{"compound": "β-Ga2O3", "space_group": "C2/m", "system": "Sr on Ga's site, octahedral Ga site, charge -1", "method": "r²SCAN", "interatomic distance r between Sr and its 5th–6th closest O atoms [Å]": 2.44, "k_stretch(Sr–O) for the 5th–6th nearest O [eV/Å²]": 3.5}